Simulation summary

SnAs2Te4 (space group R-3m) by r²SCAN+rVV10 → cell volume per atom 29 Å^3/atom
rhombohedral W$_5$Al$_{12}$O$_{33}$ (space group R-3c) by r²SCAN → formation energy from the elements -2.9 eV per atom
monoclinic SrK$_3$F$_5$ (space group P2$_1$/m) by r²SCAN → formation energy from the elements -3.3 eV per atom
triclinic NbRuO$_5$ (space group P-1) by r²SCAN+rVV10 → theoretical E$_{gap}$ 0.8 eV
monoclinic TlCd$_5$O$_7$H$_6$F$_5$ (space group Pm) by r²SCAN+rVV10 → cell volume per atom 11 Å^3/atom
rhombohedral Ir$_4$Mn$_3$ (space group R3) by r²SCAN → cell volume per atom 14 Å^3/atom
trigonal C$_3$HBN (space group P-3m1) by diffusion Monte Carlo on cohesion (with LDA's fixed nodes) → diffusion Monte Carlo cohesive energy 6.57 eV per atom
orthorhombic PdRh$_2$Si$_3$ (space group Pnma) by r²SCAN → cell volume per atom 14 Å^3/atom